DFT results

monoclinic hafnia [P21/c, monoclinic], O_i–Ti_Hf center, charge +1, spin 1/2, about C1 symmetry, nucleus: O with 3 Hf at 2.06 to 2.12 Å and 1 O at 2.22 Å, 2.22 Å from the atom with the most spin by HSE06 → principal ¹⁷O hyperfine value (smallest in size) -1.10 MHz, principal ¹⁷O hyperfine value (middle in size) -1.41 MHz, principal ¹⁷O hyperfine value (largest in size) -82.9 MHz, core-polarization part of the isotropic ¹⁷O hyperfine coupling 23.1 MHz
corundum (aluminum oxide), Ge_Al–Ca_Al center, charge +2, spin 1, about C1 symmetry, nucleus: O with 3 Al at 1.86 to 1.93 Å and 1 Ca at 2.14 Å, 2.14 Å from the atom with the most spin by HSE06 → principal ¹⁷O hyperfine value (smallest in size) 0.06 MHz, principal ¹⁷O hyperfine value (middle in size) 0.28 MHz, principal ¹⁷O hyperfine value (largest in size) -98.4 MHz, core-polarization part of the isotropic ¹⁷O hyperfine coupling 27.3 MHz
beta-gallium(III) oxide [C2/m, monoclinic], Fe_Ga–F_O center, charge +1, spin 5/2, on the O site with 3 Ga at a mean 1.91 Å and the Ga site with 6 O at a mean 2.00 Å, about C1 symmetry, nucleus: O with 2 Ga at 1.84 to 1.85 Å and 1 Fe at 1.93 Å, 1.93 Å from the atom with the most spin by HSE06 → principal ¹⁷O hyperfine value (smallest in size) -11.7 MHz, principal ¹⁷O hyperfine value (middle in size) -15.3 MHz, principal ¹⁷O hyperfine value (largest in size) -18.5 MHz, core-polarization part of the isotropic ¹⁷O hyperfine coupling 3.16 MHz
rutile TiO2 [P42/mnm], Ir on Ti's site, charge 0, spin 1/2, about C2h symmetry, nucleus: O with 3 Ti at 1.94 to 1.99 Å, 4.08 Å from the atom with the most spin, mean of 4 alike by HSE06 → principal ¹⁷O hyperfine value (smallest in size) -0.03 MHz, principal ¹⁷O hyperfine value (middle in size) -0.07 MHz, principal ¹⁷O hyperfine value (largest in size) -1.85 MHz, core-polarization part of the isotropic ¹⁷O hyperfine coupling 0.38 MHz
rutile stannic oxide [P42/mnm, tetragonal], W_Sn, charge +1, spin 1/2, about D2h symmetry, nucleus: O with 1 W at 1.99 Å and 2 Sn at 2.10 to 2.11 Å, 1.99 Å from the atom with the most spin, mean of 4 alike by HSE06 (remark: sensitive to the k-mesh) → principal ¹⁷O hyperfine value (smallest in size) -3.30 MHz, principal ¹⁷O hyperfine value (middle in size) 4.44 MHz, principal ¹⁷O hyperfine value (largest in size) 6.59 MHz, core-polarization part of the isotropic ¹⁷O hyperfine coupling -1.00 MHz
argutite (germania), Mn_Ge, charge -1, spin 2, about D2h symmetry, nucleus: O with 3 Ge at 1.86 to 1.93 Å, 3.45 Å from the atom with the most spin, mean of 4 alike by HSE06 → principal ¹⁷O hyperfine value (smallest in size) -0.24 MHz, principal ¹⁷O hyperfine value (middle in size) -0.37 MHz, principal ¹⁷O hyperfine value (largest in size) -1.07 MHz, core-polarization part of the isotropic ¹⁷O hyperfine coupling 0.05 MHz
HfZrO4 (HZO) [Pc, monoclinic], Sr_Hf–Sc_Hf center, polar orthorhombic phase, Hf and Zr in alternate (001) planes, charge 0, spin 1/2, about C1 symmetry, nucleus: O with 2 Hf at 2.04 to 2.13 Å and 1 Zr at 2.16 Å, 4.56 Å from the atom with the most spin by HSE06 (remark: a lower, rearranged state exists) → principal ¹⁷O hyperfine value (smallest in size) 0.09 MHz, principal ¹⁷O hyperfine value (middle in size) 0.17 MHz, principal ¹⁷O hyperfine value (largest in size) -7.90 MHz, core-polarization part of the isotropic ¹⁷O hyperfine coupling 2.17 MHz
wurtzite ZnO [P63mc], Tc on Zn's site, charge +2, spin 1/2, about Cs symmetry, nucleus: O with 1 Tc at 1.84 Å and 3 Zn at 2.08 to 2.19 Å, 1.84 Å from the atom with the most spin by HSE06 (remark: the ground state is unsure) → principal ¹⁷O hyperfine value (smallest in size) 9.01 MHz, principal ¹⁷O hyperfine value (middle in size) 11.4 MHz, principal ¹⁷O hyperfine value (largest in size) -35.9 MHz, core-polarization part of the isotropic ¹⁷O hyperfine coupling 10.3 MHz
monoclinic zirconium dioxide [P21/c, monoclinic], Os_Zr, charge +3, spin 1/2, about C1 symmetry, nucleus: O with 1 Os at 1.82 Å and 2 Zr at 2.30 to 2.32 Å, 1.82 Å from the atom with the most spin by HSE06 → principal ¹⁷O hyperfine value (smallest in size) 5.97 MHz, principal ¹⁷O hyperfine value (middle in size) 22.2 MHz, principal ¹⁷O hyperfine value (largest in size) -28.5 MHz, core-polarization part of the isotropic ¹⁷O hyperfine coupling 2.78 MHz
cubic Y2O3 [Ia-3], Zr on Y's site, charge 0, spin 1/2, on the Y site with 6 O at a mean 2.28 Å, about C3 symmetry, nucleus: O with 4 Y at 2.24 to 2.31 Å, 4.09 Å from the atom with the most spin, mean of 3 alike by HSE06 → principal ¹⁷O hyperfine value (smallest in size) -6.20 MHz, principal ¹⁷O hyperfine value (middle in size) -6.24 MHz, principal ¹⁷O hyperfine value (largest in size) -11.7 MHz, core-polarization part of the isotropic ¹⁷O hyperfine coupling 1.19 MHz
HfSiO4 (hafnium orthosilicate) [I41/amd, tetragonal], Ge_Hf, charge +1, spin 1/2, about C1 symmetry, nucleus: O with 1 Si at 1.61 Å and 2 Hf at 2.11 to 2.24 Å, 2.61 Å from the atom with the most spin by HSE06 → principal ¹⁷O hyperfine value (smallest in size) 5.14 MHz, principal ¹⁷O hyperfine value (middle in size) 5.27 MHz, principal ¹⁷O hyperfine value (largest in size) -18.3 MHz, core-polarization part of the isotropic ¹⁷O hyperfine coupling 6.40 MHz
α-quartz SiO2 [P3221], S on O's site next to Zr on Si's site, charge -1, spin 1/2, about C1 symmetry, nucleus: O with 1 Si at 1.58 Å and 1 Zr at 1.99 Å, 1.99 Å from the atom with the most spin by HSE06 → principal ¹⁷O hyperfine value (smallest in size) -4.60 MHz, principal ¹⁷O hyperfine value (middle in size) 5.69 MHz, principal ¹⁷O hyperfine value (largest in size) 6.15 MHz, core-polarization part of the isotropic ¹⁷O hyperfine coupling 1.49 MHz
bixbyite indium(III) oxide, Tc_In, charge +3, spin 1/2, on the In site with 6 O at a mean 2.19 Å, about C2 symmetry, nucleus: O with 1 Tc at 1.85 Å and 3 In at 2.34 to 2.42 Å, 1.85 Å from the atom with the most spin, mean of 2 alike by HSE06 → principal ¹⁷O hyperfine value (smallest in size) 7.81 MHz, principal ¹⁷O hyperfine value (middle in size) 9.75 MHz, principal ¹⁷O hyperfine value (largest in size) -35.7 MHz, core-polarization part of the isotropic ¹⁷O hyperfine coupling 10.1 MHz
zircon (ZrSiO4), V_O–La_Zr center, charge +2, spin 1/2, about C1 symmetry, nucleus: O with 1 Si at 1.60 Å, 1 Zr at 2.15 Å and 1 La at 2.44 Å, 2.43 Å from the atom with the most spin by HSE06 (remark: the defect's images may have set the spin's place) → principal ¹⁷O hyperfine value (smallest in size) 10.2 MHz, principal ¹⁷O hyperfine value (middle in size) 10.5 MHz, principal ¹⁷O hyperfine value (largest in size) -37.0 MHz, core-polarization part of the isotropic ¹⁷O hyperfine coupling 13.2 MHz
InGaZnO4 (IGZO) [P2/m, monoclinic], F_i–Li_Zn center, Ga and Zn ordered in rows, charge -1, spin 1/2, about C1 symmetry, nucleus: O with 1 Ga at 1.86 Å and 2 Zn at 1.98 to 2.03 Å, 2.31 Å from the atom with the most spin by HSE06 → principal ¹⁷O hyperfine value (smallest in size) -20.2 MHz, principal ¹⁷O hyperfine value (middle in size) -20.3 MHz, principal ¹⁷O hyperfine value (largest in size) -132 MHz, core-polarization part of the isotropic ¹⁷O hyperfine coupling 31.6 MHz
hexagonal lanthana [P-3m1, trigonal], C_O, charge 0, spin 1, on the O site with 6 La at a mean 2.73 Å, about C2h symmetry, nucleus: O with 4 La at 2.37 to 2.43 Å, 3.14 Å from the atom with the most spin, mean of 4 alike by HSE06 → principal ¹⁷O hyperfine value (smallest in size) -0.41 MHz, principal ¹⁷O hyperfine value (middle in size) -0.84 MHz, principal ¹⁷O hyperfine value (largest in size) -5.23 MHz, core-polarization part of the isotropic ¹⁷O hyperfine coupling 1.23 MHz